crystal & symmetry & system & method & remark & substitution energy E$_{sub}$ [eV] \\
\hline
Ni$_8$Ge & I4/mmm, tetragonal & Fe at the Ni position ($\mathrm{Fe_{Ni}}$) (next to 1 Ge and 11 Ni), 1 of 24 replaced & GGA-PBEsol & - & -0.16 \\
LiBa$_2$AlS$_4$ & P2$_1$/m, monoclinic & P at the S position ($\mathrm{P_{S}}$) (site 1 of 3), 1 of 16 replaced & GGA-PBEsol & - & 2.94 \\
Ca$_2$In$_8$Ga & Cmmm, orthorhombic & Sn at the In position ($\mathrm{Sn_{In}}$) (site 3 of 3), 1 of 24 replaced & DFT-LDA & doubtful: it includes the strain energy of another functional's geometry & 0.12 \\
Pd$_7$SnP$_2$Te$_2$ & I4/mmm, tetragonal & As at the Te position ($\mathrm{As_{Te}}$), 1 of 4 replaced & AM05 & doubtful: it includes the strain energy of another functional's geometry & 0.57 \\
triclinic CuWO4 & P-1 & Ti substituting for Cu, 1 in 4 & r2SCAN meta-GGA & not the ground state; doubtful: it includes the strain energy of another functional's geometry & -6.49 \\
TiSe2 & C2/m & Ta substituting for Ti, 1 in 12 & optPBE-vdW & doubtful: it includes the strain energy of another functional's geometry & 0.97 \\
Sc$_4$PtZn$_2$Ga & R$\bar{3}$m, rhombohedral & Ti at the Sc position ($\mathrm{Ti_{Sc}}$) (8-fold site), 1 of 16 replaced & PET-OMat-S (machine-learned potential) & - & 0.68 \\
Ga$_7$NP$_3$As$_3$ & Cm, monoclinic & Si at the P position ($\mathrm{Si_{P}}$) (site 2 of 3), 1 of 9 replaced & r2SCAN meta-GGA & - & 1.91 \\
IrSF & - & Pb at the Ir position ($\mathrm{Pb_{Ir}}$) in a sheet, 1 of 12 replaced & HSE06 hybrid DFT & doubtful: it includes the strain energy of another functional's geometry & 0.46 \\
TiNb$_2$Mo$_3$ & P4/mmm, tetragonal & Cr at the Nb position ($\mathrm{Cr_{Nb}}$), 1 of 8 replaced & optB88-vdW & doubtful: it includes the strain energy of another functional's geometry & 0.58 \\
BeCu$_2$SiTe$_4$ & I$\bar{4}$2m, tetragonal & Se at the Te position ($\mathrm{Se_{Te}}$), 1 of 16 replaced & GGA-PBEsol & - & -0.41 \\
InGa$_5$PAs$_5$ & Pm, monoclinic & Zn at the Ga position ($\mathrm{Zn_{Ga}}$) (site 4 of 5), 1 of 10 replaced & HSE06 hybrid DFT & - & 1.03 \\
Ruddlesden–Popper Ba$_3$Sn$_2$O$_7$ & - & Ta at the Sn position ($\mathrm{Ta_{Sn}}$), 1 of 4 replaced & r2SCAN meta-GGA & - & -3.21 \\
HfZrNb$_2$N$_4$ & P$\bar{1}$, triclinic & S at the N position ($\mathrm{S_{N}}$) (next to 1 Hf, 3 Nb and 2 Zr), 1 of 16 replaced & GGA-PBEsol & doubtful: the cell isn't fully relaxed & 2.13 \\
Zr3NbC2N2 & R-3m & Ta substituting for Nb, 1 in 4 & GGA-PBEsol & - & -0.18 \\
SnGe$_3$Si$_{10}$ & R3m, rhombohedral & In at the Si position ($\mathrm{In_{Si}}$) (site 7 of 10), 1 of 30 replaced & PET-OMAD-S (machine-learned potential) & - & 0.86 \\
1T-vanadium disulfide & - & Cl at the S position ($\mathrm{Cl_{S}}$), 1 of 18 replaced & PET-OMat-S (machine-learned potential) & doubtful: it includes the strain energy of another functional's geometry & -1.08 \\
CdZnSeTe & I212121 & P substituting for Se (site 2 of 2), 1 in 8 & r2SCAN+D4 & - & 1.91 \\
CaMn$_2$SnO$_6$ & R3, rhombohedral & Cd at the Mn position ($\mathrm{Cd_{Mn}}$) (site 2 of 2), 1 of 8 replaced & BEEF-vdW & doubtful: it includes the strain energy of another functional's geometry & 1.06 \\
FeRh$_2$Se$_4$ & P$\bar{1}$, triclinic & Cr at the Fe position ($\mathrm{Cr_{Fe}}$), 1 of 4 replaced & HSE06 hybrid DFT & doubtful: it includes the strain energy of another functional's geometry & -2.07 \\
Nb$_6$RhAu & Pm$\bar{3}$, cubic & Cd at the Au position ($\mathrm{Cd_{Au}}$), 1 of 4 replaced & vdW-DF2 & doubtful: it includes the strain energy of another functional's geometry & 1.02 \\
SrAg$_2$S$_2$ & Fddd, orthorhombic & Na at the Sr position ($\mathrm{Na_{Sr}}$), 1 of 6 replaced & WC & doubtful: it includes the strain energy of another functional's geometry & 3.37 \\
CaPdRuGe$_2$ & I$\bar{4}$m2, tetragonal & In at the Pd position ($\mathrm{In_{Pd}}$), 1 of 5 replaced & rev-vdW-DF2 & doubtful: it includes the strain energy of another functional's geometry & 2.36 \\
L21 TaCo$_2$Al & - & Ni at the Al position ($\mathrm{Ni_{Al}}$), 1 of 8 replaced & GGA-PBEsol & - & 1.15 \\
SrAu$_4$CuGa$_2$ & R$\bar{3}$m, rhombohedral & Ag at the Cu position ($\mathrm{Ag_{Cu}}$), 1 of 4 replaced & SOGGA & doubtful: it includes the strain energy of another functional's geometry & 0.40 \\
tungsten dioxide (WO$_2$) & Fm$\bar{3}$m, cubic & In at the W position ($\mathrm{In_{W}}$), 1 of 8 replaced & PET-MAD-S 1.6 (machine-learned potential) & - & -1.34 \\
PbCdSn$_2$Te$_4$ & P2/m, monoclinic & Ga at the Pb position ($\mathrm{Ga_{Pb}}$), 1 of 4 replaced & LAK & doubtful: it includes the strain energy of another functional's geometry & 0.93 \\
La$_2$MnIr$_3$Si$_4$ & C222, orthorhombic & Al at the Si position ($\mathrm{Al_{Si}}$) (site 3 of 3), 1 of 12 replaced & GGA-PBEsol & - & 0.99 \\
AlB$_2$As$_3$ & I$\bar{4}$m2, tetragonal & Ge at the Al position ($\mathrm{Ge_{Al}}$), 1 of 9 replaced & GGA-PBEsol & - & 1.33 \\
Cs$_2$ZnSnTe$_4$ & I$\bar{4}$2m, tetragonal & Pb at the Sn position ($\mathrm{Pb_{Sn}}$), 1 of 4 replaced & DFT-LDA & doubtful: it includes the strain energy of another functional's geometry & 0.65 \\
WC-type MoN & P-6m2 & Mg substituting for Mo, 1 in 27 & DFT-LDA & doubtful: it includes the strain energy of another functional's geometry & -1.37 \\
monoclinic tungsten diphosphide & - & Sb at the W position ($\mathrm{Sb_{W}}$), 1 of 12 replaced & GGA-PBEsol & - & 4.65 \\